Calculated properties

Co5Pd2Ni5 (C2/m) was studied in PET-OMat-S (machine-learned potential), where its bulk modulus K equals 181 GPa. WHfSeTe3 (Pm, monoclinic) was studied in r2SCAN+rVV10, where its bulk modulus K equals 33 GPa. Within GGA-PBEsol, K2CdPb (Cmcm) is found to have a bulk modulus K of 14 GPa. Within MACE-MPA-0 (machine-learned potential), Mg2TlCsSb2 (P-3m1, trigonal) is found to have a bulk modulus K of 21 GPa. TlAuPdZr (F-43m, cubic) was studied in GGA-PBEsol, where its bulk modulus K equals 146 GPa. Within HSE, Ag3Pt (P63/mmc, hexagonal) (relaxed from Cmcm) is found to have a bulk modulus K of 103 GPa. GaPtU (P-62m, hexagonal) was studied in GGA-PBEsol, where its bulk modulus K equals 149 GPa. Within r²SCAN, A15 Mo3Sn (Pm-3n) is found to have a bulk modulus K of 231 GPa. ZrBa2O4 (I4/mmm, tetragonal) (constrained to the Ba2AlO4 lattice) was studied in PET-OMAD-S (machine-learned potential), where its bulk modulus K equals 211 GPa. Within GGA-PBEsol, MgRb2F2I2 (I4/mmm, tetragonal) is found to have a bulk modulus K of 19 GPa. NbBaAs2 (P63/mmc, hexagonal) was studied in SevenNet-l3i5 (machine-learned potential), where its bulk modulus K equals 63 GPa. Within MACE-MPA-0 (machine-learned potential), Ti2Co3Nb (P4/mmm, tetragonal) is found to have a bulk modulus K of 176 GPa. AlAg7 (P-1, triclinic) was studied in EAM (force field), where its bulk modulus K equals 100 GPa. Within MACE-MPA-0 (machine-learned potential), Pd6RhMn (Fmmm, orthorhombic) is found to have a bulk modulus K of 150 GPa. Ga3AlSbAs3 (P3m1) was studied in GFN1-xTB (tight binding), where its bulk modulus K equals 58 GPa. Within optB88-vdW, Sc2SeTe2 (R-3m, rhombohedral) is found to have a bulk modulus K of 32 GPa. Sn6Te5Se (C2/m, monoclinic) was studied in SevenNet-0 (machine-learned potential), where its bulk modulus K equals 39 GPa. PbCoRhTi (F-43m, cubic) was studied in HISS (remark: not the ground state), where its bulk modulus K equals 170 GPa. Within MACE-MPA-0 (machine-learned potential), Fe3HoB2 (P6/mmm, hexagonal) is found to have a bulk modulus K of 190 GPa. PtSiGe (Imma) was studied in MACE-MPA-0 (machine-learned potential), where its bulk modulus K equals 139 GPa. Within SevenNet-l3i5 (machine-learned potential), Ga2PdPtTi2 (P-6m2, hexagonal) is found to have a bulk modulus K of 158 GPa. In3Mn2 (P4/m, tetragonal) (constrained to the Ti2In3 lattice) was studied in GGA-PBEsol, where its bulk modulus K equals 46 GPa. ZnCoRhTi (F-43m, cubic) was studied in r²SCAN, where its bulk modulus K equals 205 GPa. Bi2AuCuBa4 (P4/mmm, tetragonal) was studied in PET-OMat-S (machine-learned potential), where its bulk modulus K equals 27 GPa. Within LC-ωPBE, Bi2NiRuHf2 (I-42d, tetragonal) is found to have a bulk modulus K of 161 GPa. Within PBEsol+U+SOC, CuAl3P2Se2 (P-4m2) is found to have a bulk modulus K of 78 GPa. Within SevenNet-l3i5 (machine-learned potential), CdPt6Fe (P4/mmm, tetragonal) is found to have a bulk modulus K of 247 GPa. Ni2LaMgP2 (P-3m1, trigonal) was studied in r²SCAN, where its bulk modulus K equals 114 GPa. Within SevenNet-l3i5 (machine-learned potential), AuZrMg (P-62m, hexagonal) is found to have a bulk modulus K of 98 GPa. CuPdHf (I4mm, tetragonal) was studied in HSE, where its bulk modulus K equals 155 GPa. Li6PO5I (F-43m) was studied in SevenNet-0 (machine-learned potential), where its bulk modulus K equals 51 GPa. Within PET-OMat-S (machine-learned potential), Zn4TeSSe2 (Cm, monoclinic) is found to have a bulk modulus K of 53 GPa.